First-principles data

amorphous SiO2 with 4.1 OH/nm², reaction O-H* + O-Fe(iPr-amd)* → (O)2Fe* + HiPr-amd (later ligand exchange; following O-H* + Fe(iPr-amd)2 → O-Fe(iPr-amd)* + HiPr-amd; the grafted Fe is bonded to one O of the surface; iPr-amd = N,N'-diisopropylacetamidinato), in-plane supercell area 1.45 nm²; ωB97M-V//r2SCAN+rVV10 (remark: r2SCAN+rVV10 missed its lab check on barriers; a lower path may exist; may be largely strain; one patch of a glass that a learned potential made); Ea 0.19 eV; reverse activation energy from the adsorbed products 1.19 eV; energetic span of the reaction path, desorption included (largest rise from any state to a later one) 2.40 eV
Ge(100)-(2×1):H, one H per surface dimer atom, reaction Ge-H* + SiH3(NiPr2) → Ge-NiPr2* + SiH4 (ligand's swap with surface hydrogen), in-plane supercell area 1.28 nm²; RPBE//r2SCAN+rVV10 (remark: not checked against measurements); activation energy from the adsorbed state 2.38 eV; energy of the transition state above the separated reactants 2.82 eV; reverse activation energy from the adsorbed products 1.40 eV; energetic span of the reaction path, desorption included (largest rise from any state to a later one) 2.82 eV
Si(100)-2×1 surface with one OH and one H per dimer and all OH groups aligned on one side of the row, reaction O-H* + O-SiH3* → (O)2SiH2* + H2 (later ligand exchange; following O-H* + SiH3(NiPr2) → O-SiH3* + HNiPr2; the grafted Si is bonded to one O of the surface), A_cell = 1.18 nm²; HSE06-D3(BJ)//r2SCAN+rVV10 with a CCSD(T) cluster correction (remark: r2SCAN+rVV10 missed its lab check on barriers; may be largely strain); Ea 1.83 eV; reverse activation energy relative to the adsorbed products 2.50 eV